With r²SCAN+rVV10, we obtain for N,N'-diisopropylacetamidine adsorbed on α-cristobalite SiO2(101) with 4.9 single silanols per nm² (coverage 0.61 per nm², intact) a substrate deformation energy E_def,sub of 0.35 eV, an adsorbate contribution to the deformation energy of 0.09 eV, an interaction energy between the distorted adsorbate and distorted surface of -1.67 eV and a nonlocal correlation contribution to the adsorption energy (dispersion) of -0.45 eV.
Calculations on Mo(NtBu)2(NMe2)2 adsorbed on hydroxylated monoclinic HfO2(-111), with 2.3 terminal OH and 2.3 bridging OH per nm² (coverage 0.57 per nm², intact) with r²SCAN+rVV10 yield a substrate deformation energy E_def,sub of 1.27 eV, an adsorbate contribution to the deformation energy of 1.97 eV, an interaction energy between the distorted adsorbate and distorted surface of -5.35 eV and a nonlocal correlation contribution to the adsorption energy (dispersion) of -1.25 eV.
With r²SCAN+rVV10, we obtain for SiF4 adsorption on Si(100)-2×1 with a single Cl on each atom of every dimer (coverage 0.85 per nm², intact) a substrate deformation energy E_def,sub of 0.00 eV, an adsorbate contribution to the deformation energy of 0.00 eV, an interaction energy between the distorted adsorbate and distorted surface of -0.18 eV, a nonlocal correlation contribution to the adsorption energy (dispersion) of -0.13 eV, an adsorption ΔZPE of 0.01 eV and a highest harmonic vibrational frequency of the adsorbate of 1025 cm-1.
Calculations on SiCl4 adsorbed on GaN(0001), with H on three in four of the top Ga atoms (coverage 0.95 per nm², intact) with r²SCAN+rVV10 (remark: the slab has an unscreened polarization field; at best metastable, as a reacted form is lower in r2SCAN+rVV10; a bond of the surface opens) yield a substrate deformation energy E_def,sub of 0.20 eV, an adsorbate contribution to the deformation energy of 0.03 eV, an interaction energy between the distorted adsorbate and distorted surface of -1.00 eV, a nonlocal correlation contribution to the adsorption energy (dispersion) of -0.44 eV, an adsorption ΔZPE of 0.02 eV and a highest harmonic vibrational frequency of the adsorbate of 634 cm-1.
Calculations on NEt3 adsorbed on bare TiN(100) (coverage 0.86 per nm², intact) with r²SCAN+rVV10 yield a substrate deformation energy E_def,sub of 0.09 eV, an adsorbate contribution to the deformation energy of 0.22 eV, an interaction energy between the distorted adsorbate and distorted surface of -1.47 eV and a nonlocal correlation contribution to the adsorption energy (dispersion) of -0.63 eV.
Calculations on SiMe3(NMe2) adsorbed on Ge(100)-(2×1), with one OH and one H on each dimer, and every OH on the same side of the row (coverage 0.78 per nm², intact) with r²SCAN+rVV10 yield a substrate deformation energy E_def,sub of 0.14 eV, an adsorbate contribution to the deformation energy of 0.03 eV, an interaction energy between the distorted adsorbate and distorted surface of -1.01 eV and a nonlocal correlation contribution to the adsorption energy (dispersion) of -0.37 eV.
With r²SCAN+rVV10, we obtain for ZrCp(NMe2)3 adsorbed on hydroxylated anatase TiO2(001), with 4.7 terminal OH per nm² (coverage 0.78 per nm², intact) (remark: the real surface's reconstruction is left out; at best metastable, as a reacted form is lower in r2SCAN+rVV10) a substrate deformation energy E_def,sub of 0.85 eV, an adsorbate contribution to the deformation energy of 0.90 eV, an interaction energy between the distorted adsorbate and distorted surface of -2.89 eV and a nonlocal correlation contribution to the adsorption energy (dispersion) of -0.82 eV.
With r²SCAN+rVV10, we obtain for MgCp2 adsorbed on β-Si3N4(0001) with 6.0 NH2 and 6.0 NH per nm² (coverage 0.67 per nm², intact) (remark: partly dissociated, with a bond stretched by over 18%) a substrate deformation energy E_def,sub of 0.25 eV, an adsorbate contribution to the deformation energy of 1.27 eV, an interaction energy between the distorted adsorbate and distorted surface of -2.25 eV and a nonlocal correlation contribution to the adsorption energy (dispersion) of -0.51 eV.
Calculations on BF3 on clean Co(0001) (coverage 1.19 per nm², intact) with r²SCAN+rVV10 yield a substrate deformation energy E_def,sub of 0.00 eV, an adsorbate contribution to the deformation energy of 0.01 eV, an interaction energy between the distorted adsorbate and distorted surface of -0.31 eV, a nonlocal correlation contribution to the adsorption energy (dispersion) of -0.19 eV, an adsorption ΔZPE of 0.00 eV and a highest harmonic vibrational frequency of the adsorbate of 1420 cm-1.
Calculations on Ti(C5Me5)(OMe)3 adsorbed on bare Cu(111) (coverage 0.67 per nm², intact) with r²SCAN+rVV10 yield a substrate deformation energy E_def,sub of 0.13 eV, an adsorbate contribution to the deformation energy of 0.28 eV, an interaction energy between the distorted adsorbate and distorted surface of -1.93 eV and a nonlocal correlation contribution to the adsorption energy (dispersion) of -0.98 eV.
With r²SCAN+rVV10, we obtain for OH adsorbed at the a-Al2O3 surface with an F density of 7.2 per nm² (coverage 0.90 per nm², intact) (remark: one small patch, and a learned potential made the glass; the surface is metastable, as it has a lower form) a substrate deformation energy E_def,sub of 4.33 eV, an adsorbate contribution to the deformation energy of 0.00 eV, an interaction energy between the distorted adsorbate and distorted surface of -6.44 eV, a nonlocal correlation contribution to the adsorption energy (dispersion) of -0.14 eV, an adsorption ΔZPE of 0.18 eV and a highest harmonic vibrational frequency of the adsorbate of 3499 cm-1.
Calculations on CF3 on Ru(0001) with every fcc hollow filled by H (coverage 0.99 per nm², intact) with r²SCAN+rVV10 (remark: at best metastable, as a reacted form is lower in r2SCAN+rVV10) yield a substrate deformation energy E_def,sub of 0.50 eV, an adsorbate contribution to the deformation energy of 0.26 eV, an interaction energy between the distorted adsorbate and distorted surface of -2.20 eV, a nonlocal correlation contribution to the adsorption energy (dispersion) of -0.26 eV, an adsorption ΔZPE of 0.03 eV and a highest harmonic vibrational frequency of the adsorbate of 1047 cm-1.
With r²SCAN+rVV10, we obtain for Al(NMe2)3 adsorbed on bare RuAl(110) (coverage 1.00 per nm², intact) a substrate deformation energy E_def,sub of 0.37 eV, an adsorbate contribution to the deformation energy of 1.85 eV, an interaction energy between the distorted adsorbate and distorted surface of -5.47 eV and a nonlocal correlation contribution to the adsorption energy (dispersion) of -1.00 eV.
With r²SCAN+rVV10, we obtain for SiMe3(NMe2) adsorbed on bare Si0.5Ge0.5(100), with buckled dimers (p(2×2)) (coverage 0.82 per nm², intact) (remark: one random arrangement of the alloy) a substrate deformation energy E_def,sub of 0.44 eV, an adsorbate contribution to the deformation energy of 0.43 eV, an interaction energy between the distorted adsorbate and distorted surface of -2.56 eV and a nonlocal correlation contribution to the adsorption energy (dispersion) of -0.54 eV.
Calculations on EtI adsorbed on bare θ-TaN(0001), ending in Ta (coverage 1.12 per nm², intact) with r²SCAN+rVV10 (remark: the surface is metastable, as it has a lower form; at best metastable, as a reacted form is lower in r2SCAN+rVV10) yield a substrate deformation energy E_def,sub of 0.05 eV, an adsorbate contribution to the deformation energy of 0.11 eV, an interaction energy between the distorted adsorbate and distorted surface of -2.17 eV and a nonlocal correlation contribution to the adsorption energy (dispersion) of -0.45 eV.
Calculations on Ti(OMe)4 adsorbed on Ir(111), with a quarter layer of O in fcc hollows (2×2) (coverage 0.98 per nm², intact) with r²SCAN+rVV10 (remark: a bond of the surface opens) yield a substrate deformation energy E_def,sub of 2.27 eV, an adsorbate contribution to the deformation energy of 2.84 eV, an interaction energy between the distorted adsorbate and distorted surface of -7.84 eV and a nonlocal correlation contribution to the adsorption energy (dispersion) of -1.06 eV.
Calculations on HBr on clean α-MoO3(010) (coverage 0.77 per nm², intact) with r²SCAN+rVV10 yield a substrate deformation energy E_def,sub of 0.01 eV, an adsorbate contribution to the deformation energy of 0.00 eV, an interaction energy between the distorted adsorbate and distorted surface of -0.20 eV, a nonlocal correlation contribution to the adsorption energy (dispersion) of -0.13 eV, an adsorption ΔZPE of 0.02 eV and a highest harmonic vibrational frequency of the adsorbate of 2619 cm-1.
With r²SCAN+rVV10, we obtain for ZrCl4 adsorbed on hydroxylated β-Ga2O3(010), with 5.8 terminal OH and 5.8 bridging OH per nm² (coverage 0.73 per nm², intact) (remark: partly dissociated, with a bond stretched by over 18%; at best metastable, as a reacted form is lower in r2SCAN+rVV10) a substrate deformation energy E_def,sub of 2.57 eV, an adsorbate contribution to the deformation energy of 3.40 eV, an interaction energy between the distorted adsorbate and distorted surface of -8.47 eV, a nonlocal correlation contribution to the adsorption energy (dispersion) of -0.69 eV, an adsorption ΔZPE of 0.04 eV and a highest harmonic vibrational frequency of the adsorbate of 397 cm-1.
Calculations on SiMe3F adsorbed on bare NiAl(110) (coverage 1.08 per nm², intact) with r²SCAN+rVV10 yield a substrate deformation energy E_def,sub of 0.04 eV, an adsorbate contribution to the deformation energy of 0.07 eV, an interaction energy between the distorted adsorbate and distorted surface of -0.59 eV and a nonlocal correlation contribution to the adsorption energy (dispersion) of -0.31 eV.